DFT results

Within r2SCAN+U, monoclinic Ca3MnFe2O8 (P21) is found to have a volume of 11.7 Å³/atom.

Within DFT-r2SCAN, monoclinic La2NiAu (P21/m) is found to have a colour CIELAB (L*) of 78, a colour CIELAB (a*) of 2, a colour CIELAB (b*) of 1 and a colour CIELAB (C*) of 2.